amorphous InGaZnO₄ cooled from the melt at 3 K/ps, In atom (bonded to 6 O at 2.07 to 2.25 Å), pristine, quenched model 2 by LAK on r2SCAN geometries (remark: such values missed their lab check, which had only other elements; a learned potential made the glass) => indium-115 quadrupolar coupling C_Q -138 MHz